Computed values

compound & system & functional & remark & min. E_seg, E(most stable segregation site) − E(most stable site in bulk Ru) [eV] \\
\hline
O impurity at the hcp Ru (10-11)[1-210] symmetric tilt GB & 1.52 solutes per nm² of boundary & r2SCAN meta-GGA & this method missed its lab check & -0.85 \\